First-principles data

| Crystal | Space group | Case | Functional | Result |
|---|---|---|---|---|
| Ti2InN | #160 | point defect O_N, 1-in-7 replacement | PBEsol+DMFT | maximum dynamically screened moment of a d shell in the paramagnetic state 0.137 μB; largest unscreened (instantaneous) d-shell local moment 1.580 μB |
| ZnC | #164 | - | r2SCAN+D3(BJ) | a 2.473 Å; c lattice constant 9.663 Å |
| BaPtGaPbGe | Aem2 | - | r²SCAN | ΘD (elastic) 213.7 K |
| BaSrAgCuO4 | #47 | - | r²SCAN | formation energy -1.80 eV/atom |